First-principles data

r²SCAN gives monoclinic TmYb<sub>2</sub>(BO<sub>3</sub>)<sub>2</sub> (C2/m, #12) a volume of 11.2 Å³ per atom.